melt-quenched amorphous InGaZnO₄ (quench rate 270 K/ps), O atom (neighbours Ga at 1.84 Å (which has 4 O), Ga at 1.91 Å (4 O), Ga at 1.96 Å (4 O)), pristine, quenched model 3 / HSE06 ΔSCF on r2SCAN geometries (remark: not checked against measurements; a learned potential made the glass) / O 1s XPS binding energy shift vs. the mean over O atoms in the defect-free film 1.21 eV